[HSE06] HfZrO4 (P-1), Pd on Zr's site, an ordered alloy: nearest-neighbour Pd–O distance, charge state -3 = 2.07 angstrom, Pd off-site displacement, q = -3 = 0.78 angstrom, nearest-neighbour Pd–O distance, charge state -4 = 1.96 angstrom, Pd off-site displacement, q = -4 = 1.25 angstrom